First-principles data

r²SCAN+rVV10 predicts that BiCuP2S6 (P-1) has a net magnetization of 0.00 μB/atom.

r2SCAN gives LuNiBC (P4/nmm) a net magnetization of 0.00 μB/atom.

r²SCAN+rVV10 gives Bi7WSb24S48 (Cm) (remark: the magnetic order is undecided) a net magnetization of 0.04 μB/atom.

r²SCAN+rVV10 predicts that GeNbSe6 (C2/m) has a net magnetization of 0.00 μB/atom.

r²SCAN+U predicts that ordered W0.0625Mo1.9375O3 (R3) has a net magnetization of 0.00 μB/atom.

r²SCAN+rVV10 predicts that SnSb4Se8 (F-43m) has a net magnetization of 0.00 μB/atom.

r²SCAN+rVV10 predicts that K2BaNb2O7 (I4/mmm) has a net magnetization of 0.00 μB/atom.

r2SCAN predicts that Ga2SbP (P-4m2) has a net magnetization of 0.00 μB/atom.